Calculated properties

| formula | symmetry | method | result |
|---|---|---|---|
| Pb2TmSbO6 | No. 15 | r²SCAN | Bader volume averaged over Pb sites 20.7 Å^3; Bader volume averaged over Tm sites 11.9 Å^3; Bader volume averaged over Sb sites 8.8 Å^3; Bader volume averaged over O sites 13.2 Å^3 |
| C10H7N3S2 | No. 11 | r2SCAN+rVV10 | electron effective mass m* 3.20 mₑ |
| Ba2CrTaS6 | No. 225 | r²SCAN | average Bader charge of Ba 1.54 e; average Bader charge of Cr 1.46 e; average Bader charge of Ta 2.23 e; average Bader charge of S -1.13 e |
| Na4Tl3InO8 | R-3m | r2SCAN shifted to the HSE06 gap | n_o(589 nm) 2.22; refractive index at 589 nm for light polarized along c 2.10 |
| Cu5Sn2Te7 | No. 5 | r2SCAN+rVV10 | Drude plasma energy ħΩ_p 2.34 eV; rms band velocity at the Fermi level 4.60 ×10⁵ m/s; ρ_0 × λ 43.9 ×10⁻¹⁶ Ω m²; lowest Drude plasma frequency 2.08 eV; largest principal plasma frequency 2.47 eV; resistivity scaling figure of merit ρλ for the best axis 39.4 ×10⁻¹⁶ Ω m² |
| C10H11ClO4S | No. 4 | r2SCAN+rVV10 shifted to the HSE06 gap | refractive index at 589 nm nearly normal to the ab plane 1.72; refractive index n along [010] at λ = 589 nm 1.73; refractive index for 589 nm light polarised at an angle of 6° to the a-axis 1.78 |
| Cs3La2PuTe6 | No. 12 | HSE06 | calculated smallest valence-to-conduction band separation at the same k-point 2.24 eV |
| BaSO4 | No. 62 | r²SCAN | C11 97.1 GPa; C12 51.8 GPa; C13 35.2 GPa; C22 83.4 GPa; C23 32.5 GPa; C33 110 GPa |